First-principles data

Q: What does SevenNet-0 (machine-learned potential) give for Y<sub>4</sub>Cu<sub>3</sub>AgSn<sub>2</sub> in Cm (remark: doubtful: the cell and its end members may not have kept one structure)?
A: The mixing energy relative to Y<sub>2</sub>Cu<sub>2</sub>Sn and Y<sub>2</sub>Ag<sub>2</sub>Sn in the Cmmm structure is 12.04 meV atom⁻¹.